Relaxed structures from a DFT study of a Si dangling bond (backed by two Si and one O) near the interface of HfSiO4 on Si(001)

They can include metastable forms and reference structures, such as a clean host or a free molecule. Learned potentials proposed many of the starting structures, and made any amorphous part.

A reaction's end (ClH5Hf19O89Si123), relaxed in r2SCAN:
237
Lattice="10.8885 0 0 0 10.8885 0 -1.2979 0.0441 32.6726" pbc="T T T"
O 9.356 1.452 0.139
O 3.554 6.819 0.082
O 1.075 4.01 0.306
Si 4.816 5.799 0.39
Si 5.634 10.188 0.415
Si 0.143 5.34 0.529
Si 8.188 2.51 0.638
Si 7.455 8.622 0.628
Si 10.458 0.39 0.728
Si 2.522 7.944 0.721
Si 2.07 2.964 1.031
Si 6.526 1.209 1.712
Si 9.287 4.212 1.819
Si 6.428 6.875 1.807
Si 3.825 9.549 1.843
Si 9.236 9.575 1.848
Si 3.877 4.14 1.864
Si 1.093 6.784 2.101
Si 0.943 1.427 2.296
Si 5.219 2.661 3.119
Si 7.836 5.501 3.14
Si 7.888 0.034 3.259
Si 5.104 8.17 3.282
Si 10.555 8.208 3.261
Si 2.479 10.881 3.294
Si 10.494 2.911 3.436
Si 2.504 5.424 3.367
Si 6.529 4.078 4.525
Si 3.83 1.402 4.591
Si 9.177 6.836 4.584
Si 1.074 9.536 4.622
Si 6.513 9.545 4.607
Si 9.175 1.423 4.672
Si 1.091 4.138 4.734
Si 3.809 6.83 4.697
Si 5.162 0.031 5.967
Si 10.605 0.05 5.959
Si 2.454 2.722 6.002
Si 7.834 2.774 6.003
Si 5.195 5.434 5.959
Si 10.57 5.52 5.99
Si 2.416 8.191 6.012
Si 7.853 8.184 5.981
Si 6.495 1.397 7.346
Si 3.812 4.107 7.33
Si 9.231 4.125 7.348
Si 3.793 9.566 7.347
Si 9.238 9.563 7.307
Si 1.077 1.373 7.359
Si 6.52 6.807 7.356
Si 1.042 6.853 7.359
Si 2.433 0.022 8.728
Si 7.874 0.025 8.668
Si -0.291 2.753 8.701
Si 5.154 2.757 8.702
Si 2.429 5.474 8.667
Si 7.883 5.468 8.733
Si -0.305 8.22 8.696
Si 5.147 8.185 8.704
Si 9.211 1.381 10.043
Si 1.095 4.121 10.045
Si 3.812 1.405 10.058
Si 6.504 4.102 10.084
Si 3.764 6.825 10.059
Si 9.243 6.859 10.066
Si 1.06 9.54 10.076
Si 6.533 9.553 10.053
Si -0.322 0.017 11.393
Si 5.177 0.042 11.402
Si 7.844 2.709 11.434
Si 2.482 2.786 11.406
Si -0.263 5.497 11.39
Si 5.133 5.479 11.421
Si 2.413 8.174 11.445
Si 7.878 8.196 11.44
Si 1.094 1.386 12.65
Si 9.239 4.122 12.679
Si 3.822 9.563 12.734
Si 3.823 4.128 12.841
Si 1.062 6.813 12.839
Si 6.486 6.836 12.781
Si 9.227 9.566 12.813
Si 6.482 1.363 12.86
Si -0.237 2.764 13.944
Si 2.432 0.047 14.019
Si 7.845 5.406 14.057
Si 2.462 5.482 14.217
Si -0.327 8.182 14.178
Si 5.161 8.251 14.153
Si 7.845 10.872 14.221
Si 5.147 2.753 14.254
Si 9.311 1.457 15.307
Si 1.049 4.043 15.431
Si 9.082 6.829 15.442
Si 1.144 9.571 15.417
Si 3.662 1.386 15.516
Si 6.597 4.081 15.592
Si 3.851 6.877 15.561
Si 6.518 9.501 15.69
Si -0.136 0.203 16.621
Si -0.503 5.311 16.594
Si 5.619 5.885 16.726
Si 8.354 2.975 16.807
Si 2.732 8.532 16.831
Si 4.894 10.793 16.826
Si 2.009 2.451 16.898
Si 7.317 7.553 16.893
O 9.356 4.213 17.262
O 0.895 1.282 17.384
O 3.848 9.643 17.527
H 9.972 10.345 17.637
O 0.323 6.196 17.674
O 5.359 0.818 18.11
O 8.203 2.044 18.107
H 5.247 5.534 18.118
O 2.071 8.215 18.294
O 2.376 2.989 18.378
O 7.624 7.553 18.504
Hf 0.575 7.176 19.32
O 3.147 0.646 19.617
Si 4.78 1.001 19.605
O -0.313 0.459 19.846
O 9.909 8.576 19.774
Hf 3.19 9.421 19.9
Hf 8.835 1.727 19.964
Hf 1.512 2.1 19.987
O 9.806 5.892 20.002
O -0.119 3.267 20.144
O 4.148 7.737 20.097
O 5.088 2.453 20.214
O 4.321 5.05 20.229
O 7.504 0.393 20.302
O 1.935 6.256 20.329
O 8.316 3.643 20.445
Hf 8.239 7.301 20.367
O 1.265 9.219 20.35
Si -0.233 9.85 20.517
O 5.197 10.541 20.474
Si 9.707 4.394 20.715
Si 3.508 6.369 20.733
Si 4.24 3.626 20.991
O 2.702 3.171 21.095
O 7.603 8.998 21.277
Si 6.619 10.367 21.445
O 7.044 6.234 21.644
O 1.392 0.951 21.895
O 9.336 1.667 22.11
O 3.165 9.758 22.053
O -0.627 9.913 22.079
O 9.949 4.734 22.289
O 3.622 6.553 22.314
O 9.296 7.367 22.344
O 4.917 3.888 22.472
O 5.737 9.25 22.605
Si 2.672 0.294 22.722
O 6.922 0.571 22.657
O 3.858 1.336 22.9
Si 8.025 1.672 23.129
Si 9.66 6.039 23.216
Hf 7.352 8.017 23.203
Hf -0.175 0.402 23.324
Hf 6.554 5.052 23.311
Hf 4.128 8.188 23.31
O 7.331 3.112 23.362
O 5.742 6.97 23.892
O 8.249 5.909 24.048
O 2.075 7.995 24.004
O 1.862 10.908 24.115
Hf 4.62 2.67 24.158
O 0.046 6.177 24.172
O 8.916 1.007 24.361
O 7.853 9.155 24.664
Si 1.355 6.806 24.858
O 5.731 1.317 24.998
O -0.223 10.023 24.957
O 5.638 4.386 25.141
O 3.975 9.202 25.134
O 2.459 5.65 25.162
O 3.055 3.098 25.277
Hf 1.743 9.415 25.735
Hf 8.88 10.33 25.809
Si 2.564 4.371 26.151
O 0.98 7.649 26.19
Si 5.93 1.098 26.564
Si 4.548 9.252 26.652
O 7.467 0.694 26.919
O 1.099 4.22 26.858
O -1.021 1.142 26.98
O 5.669 8.143 27.015
O 5.099 10.706 27.019
Hf 5.736 4.419 27.173
O 5.631 2.487 27.302
O 1.136 10.487 27.306
O 3.617 4.616 27.389
O 8.976 9.173 27.413
O 3.174 9.077 27.48
O 7.667 4.71 27.654
Si 0.223 0.727 27.881
O 1.18 1.938 28.423
O 5.213 6.116 28.581
Si 5.797 7.631 28.574
Hf 8.406 1.106 28.682
Hf 0.644 4.032 28.703
O 9.591 3.202 28.832
Si 8.685 4.607 28.906
Si 8.449 8.889 28.902
O 3.609 0.74 28.956
O -0.887 5.612 28.997
O 7.372 7.67 28.979
O -0.627 0.317 29.248
O 4.879 8.525 29.528
O 7.83 10.266 29.478
Si 2.474 1.652 29.597
O 5.296 3.829 29.564
O 1.619 5.673 29.624
Hf 3.295 9.715 29.627
O 2.439 3.331 29.689
Hf 3.7 5.038 29.655
O 7.217 2.1 29.821
O -1.125 8.48 29.834
O 1.557 8.635 29.897
O 7.773 4.609 30.249
O 1.67 0.431 30.426
Si 6.616 3.456 30.428
Hf 0.16 6.938 30.361
Hf 0.189 9.986 30.684
O 3.972 5.455 31.544
O 3.821 10.007 31.563
Cl 3.756 2.05 31.695
O -0.976 6.074 31.732
H 6.577 8.231 31.939
O 6.32 3.338 32.001
H 2.14 1.874 32.119
O 0.345 8.41 32.068
O -0.685 0.117 32.172
H 0.498 1.255 32.216
O 1.114 2.039 32.329

A reaction's end (ClH5Hf19O89Si123), relaxed in r2SCAN:
237
Lattice="10.8885 0 0 0 10.8885 0 -1.2979 0.0441 32.6726" pbc="T T T"
O 9.347 1.519 0.15
O 3.625 6.867 0.075
O 1.377 3.994 0.319
Si 4.848 5.81 0.415
Si 5.656 10.283 0.439
Si 8.172 2.567 0.633
Si 0.332 5.291 0.566
Si 7.483 8.705 0.626
Si 10.427 0.41 0.698
Si 2.573 7.981 0.703
Si 2.406 2.981 1.142
Si 6.538 1.291 1.757
Si 9.386 4.222 1.782
Si 6.495 6.911 1.779
Si 3.878 9.57 1.855
Si 9.242 9.636 1.891
Si 3.969 4.321 2.098
Si 1.173 6.821 2.121
Si 1.063 1.424 2.159
Si 7.931 5.54 3.108
Si 5.286 2.734 3.208
Si 2.529 0.015 3.285
Si 7.903 0.087 3.289
Si 5.162 8.188 3.279
Si 10.599 8.246 3.257
Si 10.607 2.892 3.362
Si 2.545 5.546 3.501
Si 3.866 1.431 4.607
Si 6.636 4.135 4.551
Si 9.233 6.869 4.586
Si 1.129 9.568 4.624
Si 6.544 9.576 4.62
Si 9.255 1.464 4.654
Si 1.122 4.155 4.737
Si 3.887 6.921 4.775
Si -0.233 0.075 5.959
Si 5.195 0.059 5.983
Si 2.492 2.749 6.013
Si 7.927 2.813 6.011
Si 5.267 5.473 5.981
Si 10.608 5.538 5.997
Si 7.899 8.214 5.982
Si 2.466 8.258 6.054
Si 6.557 1.426 7.334
Si 3.866 4.132 7.33
Si 9.288 9.587 7.307
Si 1.119 1.398 7.37
Si 9.286 4.158 7.379
Si 6.577 6.843 7.378
Si 1.093 6.873 7.358
Si 3.837 9.616 7.39
Si 7.919 0.045 8.668
Si -0.243 2.774 8.719
Si 5.206 2.776 8.697
Si 2.478 5.494 8.668
Si -0.261 8.235 8.697
Si 5.19 8.211 8.721
Si 2.469 0.059 8.756
Si 7.927 5.494 8.754
Si 9.251 1.397 10.049
Si 3.861 1.434 10.067
Si 1.145 4.141 10.053
Si 6.544 4.119 10.091
Si 3.805 6.843 10.066
Si 9.29 6.881 10.077
Si 1.098 9.555 10.083
Si 6.579 9.576 10.061
Si -0.289 0.025 11.399
Si 5.216 0.057 11.408
Si 7.879 2.72 11.44
Si 2.525 2.804 11.415
Si -0.221 5.51 11.395
Si 5.167 5.489 11.428
Si 7.917 8.211 11.448
Si 2.449 8.185 11.452
Si 1.133 1.394 12.648
Si 9.277 4.131 12.679
Si 3.86 9.573 12.737
Si 1.098 6.822 12.847
Si 6.521 6.845 12.782
Si 9.261 9.575 12.823
Si 6.518 1.372 12.868
Si 3.859 4.139 12.853
Si -0.204 2.765 13.942
Si 2.463 0.051 14.02
Si 7.874 5.407 14.055
Si 2.488 5.482 14.224
Si -0.298 8.186 14.184
Si 5.191 8.254 14.155
Si 7.875 10.876 14.229
Si 5.175 2.753 14.261
Si 9.345 1.458 15.308
Si 1.078 4.036 15.436
Si 9.109 6.826 15.44
Si 1.175 9.574 15.418
Si 3.689 1.382 15.524
Si 6.626 4.078 15.59
Si 3.876 6.875 15.559
Si 6.547 9.499 15.695
Si -0.108 0.2 16.624
Si -0.485 5.297 16.588
Si 5.641 5.878 16.721
Si 8.376 2.966 16.808
Si 2.752 8.52 16.831
Si 4.914 10.776 16.83
Si 2.035 2.445 16.909
Si 7.338 7.542 16.886
O 9.377 4.202 17.265
O 0.916 1.277 17.405
O 3.87 9.624 17.525
H 9.99 10.332 17.624
O 0.342 6.184 17.662
O 5.371 0.797 18.119
O 8.211 2.026 18.101
H 5.272 5.529 18.114
O 2.082 8.197 18.289
O 2.4 2.976 18.391
O 7.632 7.518 18.498
Hf 0.577 7.153 19.313
O 3.142 0.609 19.61
Si 4.774 0.966 19.607
O -0.327 0.42 19.831
O 9.896 8.536 19.76
Hf 3.189 9.384 19.907
Hf 8.825 1.687 19.963
Hf 1.505 2.056 19.972
O 9.812 5.852 19.99
O -0.122 3.224 20.134
O 4.15 7.699 20.085
O 5.079 2.418 20.218
O 4.312 5.015 20.224
O 7.492 0.35 20.299
O 1.933 6.222 20.315
O 1.254 9.183 20.337
O 8.319 3.607 20.444
Hf 8.237 7.248 20.359
Si -0.247 9.811 20.501
O 5.182 10.501 20.474
Si 9.713 4.356 20.709
Si 3.503 6.337 20.725
Si 4.222 3.59 20.98
O 2.686 3.131 21.095
O 7.571 8.941 21.259
Si 6.604 10.319 21.439
O 7.036 6.173 21.64
O 1.368 0.896 21.881
O 9.328 1.611 22.102
O 3.144 9.706 22.056
O -0.65 9.859 22.059
O 9.966 4.697 22.282
O 3.596 6.527 22.306
O 9.283 7.316 22.332
O 4.892 3.852 22.468
O 5.71 9.196 22.605
Si 2.642 0.241 22.715
O 6.897 0.524 22.651
O 3.818 1.296 22.884
Si 8.016 1.611 23.121
Si 9.653 5.994 23.213
Hf 7.313 7.936 23.169
Hf -0.198 0.338 23.314
O 7.374 3.076 23.345
Hf 6.558 4.971 23.312
Hf 4.11 8.135 23.335
O 5.713 6.901 23.887
O 8.238 5.853 24.039
O 2.052 7.949 24.015
Hf 4.481 2.675 24.143
O 1.842 10.866 24.115
O 0.025 6.143 24.187
O 8.891 0.9 24.337
O 7.82 9.046 24.64
Si 1.339 6.76 24.874
O -0.233 9.925 24.922
O 5.672 1.389 24.956
O 5.573 4.333 25.131
O 2.442 5.603 25.18
O 3.935 9.133 25.177
O 2.949 3.046 25.317
Hf 1.709 9.374 25.743
Hf 8.864 10.185 25.783
Si 2.49 4.335 26.196
O 0.982 7.602 26.214
Si 5.929 1.086 26.491
Si 4.494 9.294 26.694
O 7.399 0.481 26.804
O 9.765 1.07 26.893
O 1.058 4.253 26.934
O 4.949 10.807 26.95
O 5.633 8.228 27.121
Hf 5.688 4.411 27.163
O 5.913 2.467 27.322
O 1.02 10.425 27.305
O 3.597 4.532 27.402
O 8.951 9.03 27.391
O 3.132 9.134 27.541
O 7.539 4.982 27.612
Si 0.111 0.699 27.816
O 1.102 1.936 28.253
O 9.392 3.276 28.504
Hf 8.282 1.091 28.56
O 5.086 6.136 28.623
Si 5.719 7.638 28.658
Hf 0.499 4.024 28.782
Si 8.586 4.696 28.801
Si 8.396 8.842 28.887
O 3.604 0.801 28.986
O -0.947 5.638 29.014
O 7.301 7.646 29.058
O -0.738 0.383 29.207
Si 2.317 1.623 29.392
O 7.754 10.248 29.363
O 5.281 3.779 29.529
O 4.815 8.537 29.632
O 2.441 3.226 29.711
Hf 3.644 4.961 29.672
O 1.578 5.633 29.652
Hf 3.257 9.764 29.68
O -1.17 8.492 29.844
O 7.264 2.054 29.897
O 1.538 8.651 29.921
O 7.745 4.572 30.198
O 1.597 0.448 30.305
Si 6.595 3.417 30.41
Hf 0.173 6.975 30.359
H -1.078 2.775 30.672
O -0.152 3.049 30.685
Hf 0.104 10.039 30.67
H -0.005 3.466 31.58
O 3.919 5.326 31.584
O 3.833 10.265 31.577
O -0.853 6.009 31.76
H 6.628 8.338 31.938
O 6.213 3.299 31.974
O 0.365 8.432 32.069
O -0.937 10.869 32.071
Cl 2.383 2.022 32.513

A reaction's end (ClH5Hf19O89Si123), relaxed in r2SCAN:
237
Lattice="10.8885 0 0 0 10.8885 0 -1.2979 0.0441 32.6726" pbc="T T T"
O 3.555 6.799 0.062
O 9.305 1.462 0.151
Si 4.786 5.752 0.428
Si 5.685 10.182 0.479
Si 2.049 2.993 0.637
O 0.989 4.187 0.632
Si 0.047 5.487 0.6
Si 10.374 0.337 0.681
Si 8.164 2.526 0.662
Si 2.554 7.948 0.732
Si 7.465 8.589 0.658
Si 6.539 1.21 1.773
Si 3.793 4.085 1.81
Si 9.247 4.239 1.835
Si 6.415 6.845 1.808
Si 3.861 9.531 1.86
Si 9.197 9.58 1.895
Si 1.047 1.402 2.025
Si 1.081 6.876 2.14
Si 5.18 2.67 3.107
Si 2.475 0.006 3.228
Si 7.807 5.495 3.169
Si 7.881 0.03 3.31
Si 10.581 2.858 3.289
Si 2.477 5.417 3.328
Si 5.115 8.144 3.294
Si 10.542 8.259 3.308
Si 6.498 4.073 4.527
Si 3.811 1.394 4.571
Si 9.239 1.439 4.621
Si 9.168 6.837 4.589
Si 6.502 9.532 4.628
Si 1.082 9.582 4.62
Si 1.077 4.112 4.679
Si 3.793 6.805 4.678
Si 5.142 0.027 5.959
Si 10.613 0.07 5.965
Si 2.442 2.721 5.979
Si 7.859 2.771 5.958
Si 5.179 5.431 5.963
Si 10.564 5.495 5.96
Si 2.415 8.195 5.986
Si 7.85 8.179 5.994
Si 6.509 1.392 7.31
Si 3.801 4.097 7.322
Si 9.224 4.122 7.335
Si 1.039 6.842 7.324
Si 3.784 9.559 7.342
Si 9.243 9.566 7.3
Si 1.078 1.385 7.363
Si 6.511 6.802 7.358
Si 2.43 0.02 8.722
Si 7.872 0.023 8.656
Si 5.163 2.749 8.676
Si -0.297 2.758 8.698
Si 2.423 5.472 8.652
Si 7.879 5.462 8.726
Si -0.302 8.209 8.677
Si 5.141 8.183 8.701
Si 3.82 1.4 10.042
Si 9.207 1.378 10.035
Si 1.089 4.124 10.039
Si 6.532 9.551 10.044
Si 6.501 4.094 10.073
Si 3.758 6.82 10.05
Si 9.242 6.855 10.053
Si 1.057 9.531 10.064
Si 5.177 0.039 11.395
Si 7.84 2.705 11.428
Si 2.484 2.783 11.389
Si -0.267 5.497 11.385
Si 5.13 5.473 11.412
Si 2.41 8.17 11.439
Si 7.878 8.192 11.43
Si -0.326 10.898 11.382
Si 1.096 1.38 12.636
Si 9.237 4.119 12.672
Si 3.821 9.559 12.727
Si 3.821 4.123 12.833
Si 1.059 6.811 12.835
Si 6.485 6.831 12.77
Si 9.224 9.561 12.807
Si 6.48 1.358 12.856
Si -0.236 2.758 13.933
Si 2.431 0.043 14.011
Si 7.842 5.401 14.051
Si 5.16 8.246 14.145
Si 5.144 2.748 14.249
Si 2.459 5.476 14.21
Si -0.33 8.179 14.175
Si 7.843 10.867 14.217
Si 9.313 1.452 15.3
Si 1.048 4.036 15.425
Si 9.079 6.824 15.438
Si 1.143 9.568 15.414
Si 3.659 1.379 15.513
Si 6.594 4.075 15.586
Si 3.85 6.871 15.553
Si 6.515 9.495 15.687
Si -0.137 0.2 16.618
Si -0.507 5.302 16.587
Si 5.616 5.878 16.722
Si 8.353 2.968 16.8
Si 2.731 8.525 16.826
Si 4.891 10.787 16.826
Si 2.008 2.446 16.896
Si 7.314 7.546 16.889
O 9.354 4.205 17.258
O 0.891 1.279 17.39
O 3.845 9.635 17.53
H 9.968 10.342 17.633
O 0.32 6.183 17.672
O 5.353 0.813 18.112
O 8.201 2.037 18.102
H 5.242 5.528 18.114
O 2.071 8.203 18.291
O 2.377 2.98 18.379
O 7.621 7.543 18.503
Hf 0.575 7.161 19.315
O 3.143 0.633 19.62
Si 4.776 0.99 19.607
O -0.313 0.446 19.843
O 9.907 8.562 19.77
Hf 3.189 9.406 19.893
Hf 8.833 1.715 19.957
Hf 1.506 2.084 19.978
O 9.803 5.88 20.002
O -0.122 3.255 20.143
O 4.147 7.722 20.096
O 5.083 2.437 20.23
O 4.32 5.034 20.245
O 7.503 0.38 20.301
O 1.934 6.241 20.326
O 1.265 9.206 20.349
O 8.316 3.629 20.447
Hf 8.236 7.29 20.362
Si -0.234 9.836 20.512
O 5.194 10.529 20.474
Si 9.706 4.383 20.715
Si 3.505 6.357 20.736
Si 4.229 3.608 21.002
O 2.692 3.152 21.098
O 7.592 8.983 21.276
Si 6.615 10.357 21.444
O 7.04 6.217 21.642
O 1.384 0.935 21.896
O 9.338 1.645 22.105
O 3.164 9.746 22.056
O -0.633 9.893 22.073
O 9.95 4.726 22.29
O 3.614 6.549 22.317
O 9.289 7.356 22.344
O 4.896 3.87 22.492
O 5.73 9.24 22.612
Si 2.662 0.278 22.723
O 6.913 0.565 22.654
O 3.834 1.331 22.933
Si 8.024 1.662 23.12
Si 9.652 6.029 23.217
Hf 7.341 7.998 23.199
Hf -0.184 0.381 23.318
O 7.361 3.117 23.341
Hf 6.558 5.028 23.299
Hf 4.125 8.175 23.32
O 5.733 6.954 23.892
O 8.24 5.9 24.049
O 2.067 7.973 24.01
O 1.852 10.882 24.113
Hf 4.565 2.682 24.189
O 0.028 6.171 24.185
O 8.905 0.988 24.354
O 7.834 9.133 24.667
Si 1.34 6.793 24.87
O 5.741 1.367 24.997
O -0.235 9.999 24.955
O 5.638 4.381 25.142
O 2.427 5.625 25.184
O 3.962 9.163 25.17
O 3.027 3.092 25.358
Hf 1.743 9.401 25.727
Hf 8.865 10.31 25.801
Si 2.546 4.384 26.216
O 0.982 7.643 26.204
Si 5.933 1.12 26.561
Si 4.543 9.27 26.685
O 7.452 0.67 26.93
O -1.043 1.139 26.95
O 1.12 4.268 26.997
O 5.047 10.757 26.99
O 5.703 8.207 27.076
Hf 5.765 4.437 27.166
O 5.656 2.508 27.314
O 1.17 10.525 27.262
O 3.651 4.666 27.403
O 9.002 9.159 27.407
O 3.197 9.078 27.546
O 7.684 4.736 27.674
Si 0.208 0.723 27.83
O 1.166 1.948 28.364
O 5.25 6.135 28.6
Si 5.841 7.648 28.616
Hf 8.412 1.101 28.687
O 9.581 3.192 28.835
Hf 0.635 4.028 28.836
Si 8.694 4.605 28.931
Si 8.498 8.884 28.907
O 3.619 0.743 28.999
O 7.419 7.667 29.006
O -0.868 5.595 29.066
O -0.597 0.305 29.209
Si 2.42 1.649 29.474
O 7.855 10.257 29.467
O 2.549 3.291 29.638
O 5.3 3.835 29.587
Hf 3.716 5.055 29.623
O 4.924 8.506 29.614
O 1.644 5.667 29.703
Hf 3.363 9.714 29.691
O 7.208 2.086 29.821
O -1.06 8.492 29.823
O 1.629 8.704 29.947
O 7.779 4.593 30.272
Si 6.623 3.443 30.439
Hf 0.187 6.968 30.43
O 1.651 0.591 30.506
Hf 0.198 10.044 30.716
H 1.01 1.827 31.445
O 3.929 5.28 31.594
O 3.877 10.183 31.6
O 0.705 2.72 31.683
O -0.986 6.119 31.764
H 3.865 3.426 31.933
Cl 3.669 2.135 31.981
O 6.276 3.32 32.002
H 6.602 8.229 31.964
O -0.989 10.793 32.044
O 0.392 8.424 32.072

A reaction's end (ClH3Hf19O88Si123), relaxed in r2SCAN:
234
Lattice="10.8885 0 0 0 10.8885 0 -1.2979 0.0441 32.6726" pbc="T T T"
O 9.279 1.445 0.127
O 1.302 3.918 0.119
O 3.604 6.846 0.059
Si 4.825 5.795 0.43
Si 5.641 10.254 0.431
Si 0.307 5.206 0.468
Si 8.13 2.509 0.629
Si 7.457 8.671 0.615
Si 10.396 0.376 0.672
Si 2.548 7.947 0.706
Si 2.326 2.972 0.986
Si 9.36 4.184 1.735
Si 6.5 1.252 1.762
Si 6.472 6.89 1.781
Si 3.854 9.545 1.841
Si 9.222 9.598 1.87
Si 3.885 4.274 2.038
Si 1.043 1.418 2.098
Si 1.127 6.746 2.066
Si 7.913 5.506 3.082
Si 2.497 0.007 3.246
Si 5.228 2.713 3.173
Si 10.578 8.196 3.22
Si 7.884 0.053 3.275
Si 10.588 2.871 3.323
Si 5.139 8.171 3.273
Si 2.512 5.517 3.469
Si 6.595 4.111 4.514
Si 3.83 1.411 4.586
Si 9.236 1.444 4.623
Si 9.208 6.84 4.564
Si 1.101 9.543 4.581
Si 6.521 9.556 4.612
Si 1.093 4.132 4.712
Si 3.853 6.894 4.748
Si 10.632 0.052 5.928
Si 5.167 0.045 5.963
Si 2.462 2.732 5.993
Si 7.896 2.793 5.976
Si 5.24 5.454 5.955
Si 10.583 5.517 5.977
Si 2.439 8.242 6.024
Si 7.877 8.19 5.964
Si 1.09 1.378 7.348
Si 6.531 1.414 7.312
Si 3.839 4.117 7.308
Si 1.066 6.861 7.335
Si 9.264 9.571 7.285
Si 9.254 4.14 7.353
Si 6.548 6.824 7.358
Si 3.809 9.599 7.366
Si 7.895 0.034 8.646
Si 2.455 5.485 8.647
Si 2.445 0.046 8.736
Si -0.271 2.76 8.695
Si 5.183 2.767 8.678
Si 7.902 5.48 8.734
Si -0.283 8.225 8.678
Si 5.166 8.199 8.7
Si 3.836 1.425 10.048
Si 9.225 1.388 10.032
Si 1.118 4.132 10.03
Si 3.781 6.835 10.049
Si 6.554 9.568 10.041
Si 6.519 4.111 10.075
Si 9.264 6.872 10.058
Si 1.073 9.547 10.067
Si -0.312 0.022 11.384
Si 5.194 0.053 11.391
Si 7.856 2.715 11.424
Si 2.502 2.8 11.396
Si -0.244 5.505 11.377
Si 5.145 5.487 11.414
Si 2.427 8.181 11.437
Si 7.894 8.207 11.43
Si 1.11 1.394 12.634
Si 9.254 4.13 12.665
Si 3.837 9.572 12.723
Si 3.835 4.139 12.837
Si 1.075 6.82 12.831
Si 6.499 6.846 12.769
Si 9.238 9.574 12.808
Si 6.495 1.37 12.853
Si -0.225 2.769 13.93
Si 2.443 0.054 14.007
Si 7.856 5.412 14.044
Si 5.171 8.258 14.145
Si 5.155 2.757 14.246
Si 2.47 5.488 14.211
Si -0.318 8.187 14.171
Si 7.853 10.877 14.217
Si 9.323 1.463 15.296
Si 1.056 4.046 15.423
Si 9.088 6.833 15.434
Si 1.154 9.578 15.407
Si 3.666 1.39 15.51
Si 6.605 4.086 15.578
Si 3.857 6.883 15.553
Si 6.523 9.507 15.689
Si -0.128 0.207 16.612
Si -0.503 5.309 16.584
Si 5.623 5.885 16.716
Si 8.357 2.976 16.795
Si 2.734 8.533 16.825
Si 4.893 10.795 16.825
Si 2.013 2.455 16.894
Si 7.319 7.554 16.885
O 9.359 4.211 17.256
O 0.897 1.286 17.388
O 3.847 9.643 17.527
H 9.976 10.343 17.621
O 0.32 6.192 17.667
O 5.347 0.825 18.111
O 8.194 2.041 18.092
H 5.252 5.533 18.108
O 2.065 8.214 18.286
O 2.374 2.993 18.376
O 7.616 7.543 18.499
Hf 0.563 7.172 19.31
O 3.128 0.641 19.612
Si 4.76 0.998 19.603
O -0.337 0.45 19.832
O 9.889 8.564 19.765
Hf 3.175 9.414 19.892
Hf 8.813 1.718 19.952
Hf 1.493 2.092 19.97
O 9.792 5.884 19.996
O -0.139 3.257 20.135
O 4.133 7.729 20.097
O 5.067 2.444 20.226
O 4.305 5.042 20.236
O 7.483 0.381 20.291
O 1.919 6.249 20.32
O 1.246 9.215 20.338
O 8.298 3.635 20.434
Hf 8.223 7.286 20.361
Si -0.254 9.842 20.503
O 5.173 10.531 20.466
Si 9.689 4.385 20.707
Si 3.49 6.363 20.731
Si 4.213 3.616 20.996
O 2.674 3.163 21.09
O 7.572 8.982 21.267
Si 6.594 10.355 21.433
O 7.023 6.218 21.646
O 1.359 0.942 21.884
O 3.141 9.754 22.05
O 9.307 1.654 22.099
O -0.656 9.899 22.063
O 9.929 4.723 22.283
O 3.592 6.551 22.313
O 9.271 7.354 22.343
O 4.879 3.88 22.485
O 6.886 0.562 22.643
O 5.706 9.235 22.598
Si 2.637 0.288 22.713
O 3.811 1.341 22.907
Si 7.993 1.659 23.114
Si 9.635 6.025 23.213
Hf 7.315 7.994 23.187
Hf -0.211 0.387 23.311
Hf 6.53 5.032 23.316
Hf 4.099 8.179 23.313
O 7.316 3.105 23.354
O 5.709 6.954 23.888
O 8.224 5.892 24.047
O 2.036 7.989 23.991
O 1.826 10.897 24.105
Hf 4.55 2.679 24.173
O 0.02 6.16 24.173
O 8.875 0.978 24.342
O 7.801 9.127 24.656
Si 1.326 6.801 24.854
O -0.263 9.998 24.938
O 5.676 1.321 24.985
O 5.6 4.377 25.154
O 2.443 5.657 25.169
O 3.932 9.163 25.159
O 2.991 3.1 25.309
Hf 1.71 9.409 25.718
Hf 8.835 10.298 25.789
Si 2.519 4.388 26.174
O 0.957 7.644 26.188
Si 5.891 1.09 26.547
Si 4.498 9.25 26.68
O 7.415 0.651 26.899
O 9.791 1.147 26.926
O 1.052 4.288 26.885
O 5.035 10.719 27.012
O 5.615 8.144 27.069
Hf 5.693 4.414 27.193
O 5.625 2.483 27.29
O 1.103 10.523 27.253
O 3.576 4.605 27.416
O 8.943 9.142 27.396
O 3.13 9.113 27.52
O 7.609 4.722 27.711
Si 0.153 0.737 27.808
O 1.124 1.981 28.28
Si 5.753 7.64 28.631
Hf 8.357 1.086 28.66
Hf 0.585 4.068 28.725
O 5.152 6.127 28.654
O 9.551 3.202 28.842
Si 8.43 8.869 28.894
O 3.621 0.842 28.985
Si 8.636 4.599 28.955
O -0.93 5.606 29.028
O 7.34 7.662 29.005
O -0.656 0.33 29.189
Si 2.339 1.652 29.422
O 5.242 3.79 29.549
O 7.804 10.249 29.454
O 1.606 5.671 29.621
O 4.855 8.561 29.585
Hf 3.662 5.011 29.692
Hf 3.291 9.784 29.659
O 7.165 2.066 29.804
O 2.393 3.265 29.764
O -1.122 8.485 29.811
O 1.584 8.674 29.924
O 1.618 0.476 30.319
O 7.721 4.553 30.304
Si 6.548 3.403 30.43
Hf 0.184 6.983 30.367
Hf 0.15 10.037 30.682
O 3.933 5.345 31.594
O 3.846 10.254 31.556
O -0.899 6.036 31.716
H 6.592 8.298 31.924
O 6.138 3.217 31.974
O -0.953 10.848 32.047
O 0.366 8.414 32.056
Cl 2.423 2 32.489
